Computed values

Formula & System & Theory & Remark & ΔE_rxn per atom removed (overall reaction) [eV] \\
\hline
(0001) surface of fluorinated α-Al2O3, 15.3 F atoms/nm² & reaction Al* + 3 F* + 2 NH3(g) → Al vacancy + AlF(NH2)2(g) + 2 HF(g) at a top Al atom (originally bonded to 3 O and 3 F), lateral cell area of 1.37 nm² & HSE06-D3(BJ)//r²SCAN+rVV10 & r2SCAN+rVV10 missed its lab check on which materials etch & 6.36 \\